Calculated properties

r2SCAN meta-GGA gives Y₂Ni₂Si [C2/c, #15] a formation enthalpy of -0.6 eV atom⁻¹.
r2SCAN meta-GGA gives Os₂MnAl [Fm-3m, #225] a formation enthalpy of -0.3 eV atom⁻¹.
r2SCAN meta-GGA predicts that ScZr2Ru3 [P-3m1] has a formation enthalpy of -0.7 eV atom⁻¹.
r2SCAN meta-GGA predicts that Y₆C₂PSe₃ [C2/m, #12] has a formation enthalpy of -1.6 eV atom⁻¹.